At the PBEsol level, the (0001) surface of Sc4Pt2Ag (R-3m) (14.8 Å film) shows a density of states within about 0.2 eV of the Fermi level of 0.798 states/eV per atom. At the r2SCAN level, a (110) film of Ca2Sn2AsP (about 12 Å thick) shows a density of states within about 0.2 eV of the Fermi level of 0.261 states/eV per atom. According to r2SCAN, the La₂Co₂Ge₂N (010) surface (C2/m) (9.8 Å slab) has a density of states within about 0.2 eV of the Fermi level of 0.812 states/eV per atom. According to HSE06, a (001) film of VPd (about 12 Å thick, with Co for the outermost Pd) has a density of states within about 0.2 eV of the Fermi level of 0.962 states/eV per atom.